Computed values

| Compound | Case | Theory | Remark | Result |
|---|---|---|---|---|
| polar Pca2₁ Hf0.5Zr0.5O2 containing Mg on 6.25% of cation sites together with compensating O-site vacancies on 3.12% of O sites | 0% biaxial strain relative to the polar phase's (111) plane, lowest-energy orientation for this phase, one Hf15Zr15Mg2O62 SQS cell | r2SCAN+rVV10 | - | effective coordination number of Mg 5.1; mean bond length of Mg 2.077 Å; effective coordination number of Hf 6.6; mean bond length of Hf 2.123 Å; effective coordination number of Zr 6.6; mean bond length of Zr 2.141 Å |
| Mg:HfO2, monoclinic P21/c, with Mg on 3.12% of cation sites, compensating V_O on 1.56% and uncompensated V_O on 1.56% of O sites | zero stress, one Hf31MgO62 special quasirandom structure (SQS) | r2SCAN+rVV10 | - | effective coordination number of Mg 5.8; mean bond length of Mg 2.118 Å; effective coordination number of Hf 6.5; mean bond length of Hf 2.121 Å; effective coordination number of O 3.4; mean bond length of O 2.122 Å |
| rocksalt MgO with 4 Sc_Mg and 2 V_Mg per 16 f.u. | minimum-energy configuration among those examined, no residual stress, sp. gr. C2/m | r2SCAN+rVV10 | not checked against measurements | effective coordination number of Mg 5.8; largest displacement of Mg from its ideal site 0.11 Å; largest displacement of O from its ideal site 0.23 Å |